DFT results

amorphous Ga-Zn oxide (Ga:Zn = 1:1), O atom (bonded to 3 Ga; 3.77 Å from the defect) at interstitial H (charge -1; as a hydroxyl; nearest metals Zn at 2.2 Å, Ga at 2.5 Å, Zn at 2.5 Å, Zn at 2.7 Å and Ga at 3.0 Å) by r2SCAN meta-GGA (remark: such values missed their lab check; a learned potential made the glass; metals trap two of the electrons) -> quadrupole coupling C_Q of ¹⁷O 6.09 MHz, field-gradient asymmetry η 0.26
O-vacancy defect near the SiO$_{2}$–4H-SiC(11$\bar{2}$0) interface, 3.2 Å into the amorphous SiO2 from interface 1, total charge 0, reaction: Si-Si + H2 → Si-H + H-Si by r²SCAN+rVV10 (remark: one path at one site in one model; may include a change elsewhere in the stack; not checked against measurements) -> energy of the initial state relative to the neutral site alone and H2 in the gas -0.09 eV, energy of the transition state relative to the neutral site alone and H2 in the gas 2.55 eV, energy of the final state relative to the neutral site alone and H2 in the gas -0.13 eV